ωB97X-D3(BJ) run on gaseous Pt(CO)3(CNMe)⁺, doublet, cation of: tricarbonyl(methyl isocyanide)platinum finished: Pt Hirshfeld charge = 0.29 e, Hirshfeld charge on each CO ligand = 0.13 e, Hirshfeld partial charge on the CH3NC ligand = 0.32 e, Hirshfeld spin population on the Pt atom = 0.46, Hirshfeld spin population ρs of each carbonyl = 0.15, Hirshfeld spin population on the methyl isocyanide ligand = 0.10
ωB97X-D3(BJ) run on gaseous Pt(CO)3(PMe3)⁺, doublet, cation of: tricarbonyl(trimethylphosphine)platinum finished: Pt Hirshfeld charge = 0.22 e, least positive net Hirshfeld charge on one coordinated CO = 0.08 e, highest Hirshfeld charge on any carbonyl ligand = 0.12 e, Hirshfeld charge on the PMe3 ligand = 0.50 e, Hirshfeld spin population on the Pt atom = 0.38, lowest CO ligand spin population (Hirshfeld) = 0.13